Computed values

r2SCAN on r2SCAN+rVV10 geometries run on SiO2(101) (α-cristobalite, single SiOH: 4.9 nm⁻²), N atom (in C6H20HfLaN3O2; bonded to 2 C and Hf; one of 2 alike) of the adsorbed product of the step La-O-H* + Hf(NMe2)4 → La-O-Hf(NMe2)3* + HNMe2 (earlier: LaCp3 binds at O-H and loses Cp as CpH, then H2O replaces the grafted group's Cp with OH, releasing CpH (twice)), adsorption density 0.61 nm⁻² (remark: the product may have lower forms; less sure, as electrons probably drifted into a level that the hole pulls down) finished: Bader charge of N (with the core hole, counting its charge) = -1.20 e, adsorbate's gain of Bader electrons with the core hole (which overstates the charge transfer) = 0.08
r2SCAN+rVV10 run on Si-site N in free-standing WSi2N4 single layer (remark: such values missed their lab check) finished: transition level above valence band (0/-1) = 0.71 eV, transition level below conduction band (0/-1) = 1.53 eV, transition level relative to the vacuum level (0/-1) = -4.51 eV
harmonic transition-state theory on RPBE//rev-vdW-DF2 run on the reaction CH3CH2CH3* → CH3CH2CH2* + H* on Rh(211) finished: log10 of the backward rate constant in s⁻¹ (300 °C, per site at unit coverages) = 7.4, log10 of the reaction probability per collision from the gas (300 °C) = -9.2
r2SCAN meta-GGA run on V_O in low-density a-InGaZnO4 (5.53 g/cm³), S3 (168-atom structural model) (remark: a learned potential made the glass; not checked against measurements) finished: mean energy over all O sites, relative to the most stable form found (charge +2, each only locally relaxed) = 1.70 eV, standard deviation of the energy over all O sites (charge +2, each only locally relaxed) = 0.70 eV
r2SCAN+rVV10 run on bare Mo(110), reaction SiMe3(NMe2) → SiC4H12N* + CH3* (SiMe3(NMe2) = (dimethylamino)trimethylsilane), 1.12 nm² cell (remark: this method missed its lab check on barriers) finished: activation barrier (from the adsorbed state) = 0.48 eV, transition-state energy (relative to the separated reactants) = -0.85 eV
transition-state theory on r2SCAN+rVV10 run on amorphous TiO2 with 4.1 OH/nm², bis(ethylcyclopentadienyl)ruthenium adsorbed on a full inhibitor layer of (dimethylamino)trimethylsilane (bound by SiMe3(NMe2) + H* → SiC3H9* + C2H7N; 3.4 per nm²), in-plane cell area 1.46 nm² (remark: not checked against measurements; one patch of a glass that a learned potential made; with estimated vibrations) finished: Arrhenius activation energy of molecular desorption (250 °C) = 0.63 eV, log10 of the prefactor of molecular desorption in s⁻¹ (250 °C) = 18.2, log10 of the rate constant of molecular desorption in s⁻¹ (150 °C) = 10.7, log10 of the rate constant of molecular desorption in s⁻¹ (250 °C) = 12.2
RPBE on r2SCAN geometries run on Ti2N in P42/mnm, Ta migration by the vacancy mechanism, on Ti's site, paired with a vacancy of Ti (remark: not checked against measurements; activation energies built on it missed their lab check) finished: migration barrier (in all three dimensions) = 3.01 eV, top of the highest hop in which the guest moves (above the lowest guest-vacancy pair) = 3.01 eV
transition-state theory on rev-vdW-DF2//r2SCAN+rVV10 run on amorphous Si3N4 surface with 4.3 NH2 nm⁻² and 4.3 NH nm⁻², Mo(CO)6 adsorbed on a full inhibitor layer of HCOOH (bound by HCOOH + NH2* → CHO2* + NH3; 4.3 per nm²), in-plane cell area 1.16 nm² (remark: not checked against measurements; one patch of a glass that a learned potential made; the slab has a lower form; with estimated vibrations) finished: log10 of the rate constant of molecular desorption in s⁻¹ (150 °C) = 12.2
DFT (PBEsol) run on polar orthorhombic (Pca21) HfO2 with Y on 12.5% of the cation sites and compensating vacancies on 3.12% of the O sites, (001) film at 0% biaxial strain, one quasi-random Hf28Y4O62 cell, single domain, axis 1 the long one and 3 along the polarization as counted from fluorite (remark: not checked against measurements) finished: elastic constant C11 = 335 GPa, elastic constant C22 = 369 GPa, elastic constant C33 = 374 GPa, elastic constant C23 = 130 GPa, elastic constant C13 = 115 GPa, elastic constant C12 = 144 GPa
B2GP-PLYP-D3(BJ)//ωB97X-D3(BJ) run on the gas-phase dissociative ionization e⁻ + TiCl3(SMe) → TiCl3⁺ + SMe + 2 e⁻ (remark: not checked against measurements) finished: thermochemical threshold energy at 0 K = 11.70 eV
r2SCAN meta-GGA run on monoclinic HfO2, titanium–silicon complex (Ti_Hf–Si_Hf), charge 0, C1 symmetry, local vibrational mode: the 2nd highest of 2, mainly a stretch of O-Si (remark: may lie within the host's longitudinal optical band) finished: share of the mode's kinetic energy (on an O 1.66 Å from the defect's Si) = 0.55, share of the mode's kinetic energy (on the defect's Si) = 0.26, share of the mode's kinetic energy (on an O 1.72 Å from the defect's Si) = 0.04
r2SCAN meta-GGA run on TaSi2 in P6222, Ag migration by the vacancy mechanism, on Ta's site, paired with a vacancy of Ta finished: Bader charge of Ag (at the transition state) = -0.23 e, magnetic moment of Ag (at the transition state) = 0.0 μB, relaxation volume (at the transition state) = 8.1 Å³, shortest Ag-Si distance (at the transition state) = 2.58 Å, shortest Ag-Ta distance (at the transition state) = 3.03 Å
PBE0-D3(BJ) run on gaseous Ti(C5Me5)(OEt)3 finished: shortest Ti-C distance (centre to ligand) = 2.353 Å, longest Ti-C distance (centre to ligand) = 2.406 Å, shortest Ti-O distance (centre to ligand) = 1.793 Å, longest Ti-O distance (centre to ligand) = 1.843 Å, intrinsic atomic orbital charge on the central Ti = 1.43 e, Bader charge on the central Ti = 2.17 e
HSE06 ΔSCF on r2SCAN+rVV10 geometries run on clean In0.5Ga0.5As(110), surface In atom (bonded to 3 As; 0.7 Å below the surface's top heavy atom; one of 3 alike) (remark: its lab check passed, but had no case like this; the alloy is an ordered stand-in; its calibration, in a metal, may not carry over) finished: core-level In 3d5/2 binding energy (from the vacuum level, calibrated to one measured line) = 449.34 eV
rev-vdW-DF2 on r2SCAN+rVV10 geometries run on porous organosilicate glass (SiCOH) with two methyl groups to three Si (modelled as Si27C18O45H54), reaction Si-O + NH3 → Si-NH2 + H-O of one molecule with one Si-O bond, at the bond with the lowest transition state found (remark: barely checked against measurements; the glass is a bond-switching model; probably about 0.2 eV too low, to judge by coupled cluster on molecules) finished: activation barrier (from the molecule's lowest state beside the bond) = 0.95 eV
RPBE ΔSCF on r2SCAN+rVV10 geometries run on clean TiN(100), S atom (bonded to 3 O and C) of intact adsorbed MeSO3H, adsorption density 0.86 nm⁻² (remark: its lab check passed, but had no case like this; at best metastable, as a reacted form is lower) finished: core-level S 2p3/2 binding energy (from the Fermi level, calibrated to one measured line) = 169.44 eV
HISS run on O-site F in amorphous In-Zn mixed oxide ([In]:[Zn] = 2:1), at an O site with original In–O bond lengths of 2.05, 2.11 and 2.13 Å (remark: a learned potential made the glass; not checked against measurements; one site in one model) finished: transition level below conduction band (+1/-1) = -0.27 eV
optB88-vdW//rev-vdW-DF2 run on reaction Mo((CH3)3CN)2(N(CH3)2)2* → Mo((CH3)3CN)2(N(CH3)2)* + N(CH3)2* on Si-terminated hexagonal MoSi2(10-11) (remark: the same calculation in rev-vdW-DF2 missed its lab check) finished: activation barrier from the adsorbed reactant = 0.08 eV, energy of the transition state relative to the gas-phase reactant = -2.33 eV
scalar-relativistic r2SCAN run on an isolated pair of neutral B and Ag atoms, lowest electronic state found finished: highest occupied orbital energy (0.125 Å apart) = -6.01 eV, highest occupied orbital energy (0.15 Å apart) = -6.03 eV, highest occupied orbital energy (0.2 Å apart) = -5.28 eV, highest occupied orbital energy (0.25 Å apart) = -4.46 eV, highest occupied orbital energy (0.3 Å apart) = -4.57 eV, highest occupied orbital energy (0.35 Å apart) = -4.74 eV
LAK on r2SCAN geometries run on amorphous In-Zn oxide (In:Zn = 1:1), Zn atom (bonded to 4 O; 3.77 Å from the defect) at interstitial H (charge -1; as H on metal; nearest metals Zn at 1.6 Å, In at 1.9 Å, Zn at 2.4 Å, Zn at 2.7 Å and In at 2.8 Å) (remark: such values missed their lab check; a learned potential made the glass; usually not the lowest form at this charge) finished: quadrupole coupling C_Q of ⁶⁷Zn = 27.2 MHz
PBEsol ΔSCF on r2SCAN+rVV10 geometries run on 0.25 ML O(hcp)/Ru(0001)-(2×2), C atom (bonded to 3 H and N; one of 2 alike) of intact adsorbed SiMe3(NMe2), adsorption density 0.99 nm⁻² (remark: not checked against measurements) finished: core-level C 1s binding-energy shift (relative to C bonded to 3 H and N in gaseous SiMe3(NMe2), after adding the adsorbate-free surface's work function) = -0.71 eV
r2SCAN on r2SCAN+rVV10 geometries run on 180° domain wall on (010) in ferroelectric orthorhombic Pca2_1 Hf0.5Zr0.5O2 with Y substituted for Hf at the wall, with the tetragonal pattern kept and the polar layers in register, cations ordered in planes that alternate along c, at -2% biaxial strain across the polar axis, charge -1, defect at (0, 0, 0) of the non-polar parent's cell, one defect per 53 Å² of wall, wall moving with oxygen staying in its cation tetrahedron (remark: not checked against measurements; the periodic cell distorts the wall's potential step; a lower state, in which the wall leaves or distant rows reverse, isn't counted; corrected for a drift in the clean cell's energy; uncorrected for its images' field, which can attract the wall) finished: barrier for the wall to step through the defect (easier direction) = 0.086 eV, barrier for the wall to step through the defect (harder direction) = 0.327 eV
binary-encounter-Bethe (BEB) theory on Hartree-Fock orbitals with an ωB97M-V threshold run on gaseous GaCl2I, name: dichloroiodogallium (remark: not checked against measurements) finished: total electron-impact ionization cross section at 100 eV = 12.6 Å², total electron-impact ionization cross section at 200 eV = 9.75 Å², total electron-impact ionization cross section at 500 eV = 5.72 Å², total electron-impact ionization cross section at 1000 eV = 3.50 Å²
PBE0-D3(BJ) run on gas-phase reaction Ge(EtCp)2 → Ge(EtCp) + EtCp (remark: not checked against measurements) finished: bond dissociation enthalpy at 298 K = 260.5 kJ/mol, reaction entropy at 298 K and 1 bar = 207 J/(mol K)
PBE0-D3(BJ)//ωB97X-D3(BJ) run on gas-phase dissociative electron attachment e⁻ + SiMe3(StBu) → SiMe2(StBu) + CH3⁻ (remark: not checked against measurements) finished: thermochemical threshold energy at 0 K = 3.72 eV
r2SCAN+rVV10 run on amorphous SiBCN containing 8 atomic percent hydrogen (modeled as Si28B24N54C8H10), one CO molecule, at the limiting constriction of one cell, ringed by 3 Si, 4 B, 1 C and 6 N atoms, centre 1.56 Å from the nearest atom of the unperturbed matrix, nearest contact O–H at 1.86 Å (remark: not checked against measurements; the glass is a bond-switching model; for the intact gas, which may also react with the glass) finished: barrier to permeation (highest point of the easiest path through the glass, relative to the free gas) = 1.69 eV, barrier to diffusion (highest point of the easiest path through the glass, relative to the lowest site) = 2.11 eV, zero-point correction to the barrier to permeation = 0.07 eV
ωB97X-D3(BJ) run on gaseous RhFCl2⁻, quartet, anion of: dichlorofluororhodium (remark: a ground state's spin is unsure) finished: harmonic wavenumber (mode 1 of 6 in ascending order) = 61 cm-1, harmonic wavenumber (mode 2 of 6 in ascending order) = 86 cm-1, harmonic wavenumber (mode 3 of 6 in ascending order) = 89 cm-1, harmonic wavenumber (mode 4 of 6 in ascending order) = 290 cm-1, harmonic wavenumber (mode 5 of 6 in ascending order) = 308 cm-1, harmonic wavenumber (mode 6 of 6 in ascending order) = 434 cm-1
rev-vdW-DF2 run on Nb(110) with one top-layer Nb atom replaced by Ta finished: height of Ta above the clean surface's top atoms = -0.02 Å, displacement of Ta from the lattice site = 0.02 Å, distance from Ta to the nearest Nb = 2.78 Å, Bader charge of Ta = -0.17 e, largest displacement of a host atom = 0.03 Å
LDA on PBEsol geometries run on cubic Al2Ca in Fd-3m, randomly placed Ca vacancies, concentration 18% on the calcium sublattice, 5.9 per 100 sites overall finished: density of states at the Fermi level = 0.59 states/(eV atom)
ωB97X-D3(BJ) run on gas-phase protonolysis TS for SiBr4 + HI → SiBr3I + HBr, S = 0 pathway finished: Si-Br distance (breaking bond) = 2.50 Å, Si-Br Mayer bond order (breaking bond) = 0.74, H-I distance (breaking bond) = 1.72 Å, H-I Mayer bond order (breaking bond) = 0.71, Si-I distance (forming bond) = 2.61 Å, Si-I Mayer bond order (forming bond) = 0.78
RPBE//rev-vdW-DF2 run on BCl3* → BCl2* + Cl* on Ir(111) finished: activation barrier from the adsorbed reactant = 0.10 eV, energy of the transition state relative to the gas-phase reactant = 0.12 eV
r2SCAN+rVV10 run on polar Pca2₁ phase of ZrO2 with 12.5 cat.% In and compensating vacancies on 3.12% of O sites, fully relaxed Zr28In4O62 supercell, one special quasi-random structure finished: mean Born effective charge of In = 3.59 e, mean Born effective charge of Zr = 5.30 e, mean Born effective charge of O = -2.63 e